Simulation summary

* subsurface interstitial C under the Mo(110) surface, 1.8 C atoms/nm², most stable site up to 2.15 Å deep: rev-vdW-DF2 (remark: this method missed its lab check on pure metals) absorption energy (C taken from gaseous CH4 minus 2 H2, negative if exothermic) 1.67 eV, energy relative to C on the surface 0.60 eV
* gas-phase dissociative electron attachment e⁻ + Nb(NEt2)3 → Nb(NEt2)2 + NEt2⁻: ωB97M-V//ωB97X-D3(BJ) (remark: not checked against measurements) thermochemical threshold energy at 0 K 2.64 eV
* Pca2_1 Hf0.5Zr0.5O2 (101) slab in vacuum (8 cation layers), polar along c, Hf and Zr ordered in alternate layers, positive face with 1 adsorbed H2O minus 1 H⁺, negative face with 1 adsorbed H2O plus 1 H⁺, all per 37 Å²: r2SCAN+rVV10 (remark: not checked against measurements; sensitive to the arrangement of H; the k-mesh can miss a band edge) ionisation energy (polarization's positive face) 6.26 eV, ionisation energy (polarization's negative face) 6.55 eV, electron affinity (polarization's positive face) 1.88 eV, electron affinity (polarization's negative face) 2.17 eV, theoretical band gap (counting any surface states) 4.38 eV
* the reaction AlH3* → AlH2* + H* on Ru(0001): harmonic transition-state theory on r2SCAN+rVV10//rev-vdW-DF2 (remark: the same calculation in rev-vdW-DF2 missed its lab check on barriers) log10 of the forward rate constant in s⁻¹ (200 °C) 13.0, log10 of the forward rate constant in s⁻¹ (300 °C) 13.1, log10 of the forward rate constant in s⁻¹ (400 °C) 13.1, log10 of the backward rate constant in s⁻¹ (300 °C, per site at unit coverages) 12.8, log10 of the reaction probability per collision from the gas (300 °C) 0.0
* cyclo[CCHCHCHCH] adsorbed on Si-terminated NiSi2(111): RPBE//rev-vdW-DF2 (remark: the same calculation in rev-vdW-DF2 missed its lab check) formation energy (against CH4(g) and H2(g)) 6.99 eV
* low-density a-InGaZnO4 model with ρ = 5.24 g·cm⁻³, Ga atom (bonded to 4 O; 2.76 Å from the defect) at interstitial H (charge -1; as H on metal; nearest metals Ga at 1.5 Å, Ga at 2.8 Å, Zn at 3.0 Å, Ga at 3.1 Å and Zn at 3.7 Å): r²SCAN (remark: such values missed their lab check; a learned potential made the glass; usually not the lowest form at this charge) quadrupole coupling C_Q of ⁷¹Ga 14.2 MHz, field-gradient asymmetry η 0.06
* fluorine substituting for oxygen in amorphous indium gallium oxide with In:Ga = 1:5, at the oxygen site bound to gallium at 1.87 and 1.89 Å and to indium at 2.13 Å before defect formation: DD-PBE0 (remark: a learned potential made the glass; not checked against measurements; one site in one model) transition level below conduction band (+1/-1) 0.02 eV
* initially bare AlN(10-10), after adsorbing 3.2 HBr per nm², 0.93 nm² cell: r2SCAN+rVV10 (remark: from a provisional projection) mean Br-Al ICOHP (added Br bonded to 1 Al) -6.47 eV, mean Br-Al bond order ICOBI (added Br bonded to 1 Al) 0.83
* cubic Y2O3 [Ia-3], vacancy of O next to a vacancy of O, charge +1, spin 1/2, about C2 symmetry, nucleus: Y with 5 O at 2.22 to 2.32 Å, 4.19 Å from the atom with the most spin, mean of 2 alike: PBEsol on HSE06 geometries (remark: hardly checked against measurements for such a metal; the orbital term is left out, and may be large; the isotropic part lacks core polarization) isotropic ⁸⁹Y hyperfine coupling a -37.0 MHz, axial ⁸⁹Y hyperfine coupling b (A∥ = a + 2b) -2.10 MHz
* SiO2(101) (α-cristobalite, single SiOH: 4.9 nm⁻²), N atom (in C12H31MoN4; bonded to C and Mo) of the adsorbed product of the step O-H* + Mo(NtBu)2(NMe2)2 → O-Mo(NtBu)(NHtBu)(NMe2)2*, surface coverage 0.61 nm⁻²: HSE06 ΔSCF on r2SCAN+rVV10 geometries (remark: its lab check passed, but had no case like this; the product may have lower forms) core-level N 1s binding energy (from the vacuum level of the adsorbate-free surface, calibrated to one measured line) 403.55 eV
* amorphous indium gallium oxide with an atomic In:Ga ratio of 2:1, In atom (bonded to 5 O; 3.13 Å from the defect) at interstitial H (charge +1; as a hydroxyl; nearest metals Ga at 2.3 Å, Ga at 2.5 Å, In at 2.7 Å, In at 3.1 Å and In at 3.3 Å): HSE06 on r2SCAN geometries (remark: such values missed their lab check, which had only other elements; a learned potential made the glass; includes a lasting rearrangement of the glass) quadrupole coupling C_Q of ¹¹⁵In 142 MHz
* amorphous indium zinc oxide with an atomic In:Zn ratio of 1:5, O atom (bonded to 2 In and 2 Zn; 2.93 Å from the defect) at interstitial H (charge -1; as a hydroxyl; nearest metals Zn at 2.3 Å, Zn at 2.3 Å, Zn at 2.6 Å, Zn at 2.7 Å and Zn at 2.9 Å): HSE06 on r2SCAN geometries (remark: such values missed their lab check; a learned potential made the glass; it may ionize in a larger cell; metals trap two of the electrons, and in HSE06 such forms are almost never as stable as charge +1) quadrupole coupling C_Q of ¹⁷O -2.10 MHz
* C2H2 adsorbed on the Pt(111) surface: rev-vdW-DF2 shortest bond from adsorbate C to surface Pt 2.00 Å, C-H bond length within the adsorbate 1.09 Å, C-C bond length within the adsorbate 1.39 Å
* otherwise hydrogen-terminated Si(001) 2x1 surface, reaction SiH3Cl(g) → SiH2Cl* + H* (dissociative adsorption) at the two atoms of one dimer (bare Si and bare Si), 2.36 nm² surface cell: r2SCAN+rVV10 (remark: not checked against measurements) adsorption energy before reaction (negative if bound) -0.42 eV, reaction energy (from the separated reactants to the product) -2.44 eV
* AlHI adsorbed on Al/Rh-terminated RhAl(110): optB88-vdW//rev-vdW-DF2 (remark: the same calculation in rev-vdW-DF2 missed its lab check; a bond is so stretched that an adsorbate may be little more than its pieces) formation energy (against Al(s) and HI(g)) -3.02 eV
* amorphous indium zinc oxide with an atomic In:Zn ratio of 1:2, In atom (with a share of the trapped electrons; neighbours O at 2.16, 2.16 and 2.28 Å; nearest metal Zn at 2.73 Å; 3.01 Å from the defect) at interstitial H (charge -1; as a hydroxyl; nearest metals In at 2.6 Å, Zn at 2.7 Å, In at 2.8 Å, Zn at 2.8 Å and Zn at 2.9 Å): r²SCAN (remark: such values missed their lab check, which had only other elements; a learned potential made the glass; metals trap two of the electrons, and in HSE06 such forms are almost never as stable as charge +1; includes a lasting rearrangement of the glass; the sign means little, as η is near 1) quadrupole coupling C_Q of ¹¹⁵In 299 MHz, field-gradient asymmetry η 0.86
* 2×1-reconstructed Ge(100) with both atoms of each dimer terminated by one H apiece, reaction BuSH → SBu* + H* (by S-H scission; BuSH = butanethiol), 1.28 nm² supercell: r2SCAN+rVV10 (remark: not checked against measurements) reaction energy (from the separated reactants to the adsorbed products) -0.46 eV
* AlSb, Mg interstitial defect (Mg_i): DD-RSH-CAM (remark: a lower state may be missing; the guest may have taken a host atom's site; spin-orbit coupling matters here, and is left out; this method missed its lab check) transition level above valence band (+2/0) 0.91 eV, transition level below conduction band (+2/0) 0.88 eV
* bare Cu(111), 1,2-ethanedithiol adsorbed, 0.88 nm² cell: RPBE//r2SCAN+rVV10 (remark: not checked against measurements) molecular adsorption energy (negative if bound) 0.28 eV
* amorphous Si3N4 with surface densities of 4.3 NH2 and 4.3 NH per nm², reaction [C5H7O2]* + Mo(NMe2)4 → NMe2* + [C5H7O2]Mo(NMe2)3 (Mo(NMe2)4 = tetrakis(dimethylamido)molybdenum) at a full inhibitor layer of acetylacetone (enol) (bound by Hacac + NH2* → C5H7O2* + NH3; 3.4 per nm²), less one molecule per cell,, 1.16 nm² surface unit cell, gas-phase pressure of 10 Pa: transition-state theory on rev-vdW-DF2//r2SCAN+rVV10 (remark: not checked against measurements; from a constrained structure, not a true saddle; its edge-sharing tetrahedra may be unusually reactive; one patch of a glass that a learned potential made; the slab has a lower form; with estimated vibrations) log10 of the rate constant of the reaction from the adsorbed state in s⁻¹ (250 °C) -27.1
* WSi2 [I4/mmm], free-standing 0.57 nm diameter [100] nanowire, 6 atoms per repeat, as W2Si4: PBEsol + non-self-consistent spin-orbit coupling on rescaled r2SCAN geometries (remark: partly reconstructed from the ideal cut) density of states at the Fermi level 0.396 states/(eV atom)
* gaseous C2F2, name: difluoroacetylene: ωB97X-D3(BJ) Hirshfeld charge on each F atom -0.01 e, Hirshfeld charge on each C atom 0.01 e
* hydrogen interstitial (H_i) in amorphous In-Ga oxide with In:Ga = 3:1: HSE (remark: a learned potential made the glass; not checked against measurements; the RPA puts such levels lower in energy; some of its traps are shallow in r2SCAN, and may ionise in a larger cell) standard deviation over samples of the transition level (+1/-1, between each charge's most stable site) 0.13 eV
* a-In–Ga–Zn–O with cation ratio In:Ga:Zn = 5:1:3, In atom (bonded to 6 O at 2.08 to 2.41 Å), quenched sample no. 1, free of defects: r²SCAN (remark: such values missed their lab check, which had only other elements; a learned potential made the glass) quadrupole coupling C_Q of ¹¹⁵In 270 MHz, field-gradient asymmetry η 0.47